DFT results

At the TASK level, a vacant O site near the amorphous Al2O3/monolayer WSe2 interface (5.5 Å into the amorphous Al2O3 from interface 2, at a site bonded to 3 Al) (remark: one site in one model; includes a wider rearrangement of the stack; an unsure charge correction; a lower structure may be missing; the same calculation in HSE06 missed its lab check) shows a thermodynamic charge transition level ε(+2/0) relative to the valence band maximum of monolayer WSe2 of 1.24 eV.